Computed values

Formula; Space group; Case; Functional; Result
Mn3Fe3Pt2Ni2; P4mm; under 3 GPa; HSE06; "DOS within ~0.2 eV of EF 0.300 states/eV per atom; spin polarization near the Fermi level -27.72 %; maximum local spin moment 4.061 Bohr magnetons"
C2H4O2SSe; Pc; under uniaxial strain of -1% in the [010] direction; HSE06+D3; distance from oxygen to the furthest atom in its first coordination sphere 1.432 angstrom